Simulation summary

Si$_{5}$GeN$_{8}$ (space group Cc), N-site S (S$_{N}$) (site 5 of 8), 1-in-16 replacement; GFN1-xTB (tight binding); calculated ε(lowest unoccupied) − ε(highest occupied) 0.000 eV
PbS$_{2}$ (space group I4/mcm), neutral native S interstitial (S$_{i}$), calculated in a cell of 24 atoms; GGA-PBEsol; calculated ε(lowest unoccupied) − ε(highest occupied) 0.000 eV
InAlN$_{2}$ (space group I$\bar{4}$2d), In-site Pb (Pb$_{In}$), 1-in-8 replacement; B3LYP; calculated ε(lowest unoccupied) − ε(highest occupied) 0.000 eV
InGaPSb (space group Pmm2), neutral Ga vacancy, 32-atom cell; GGA-PBEsol; calculated ε(lowest unoccupied) − ε(highest occupied) 0.000 eV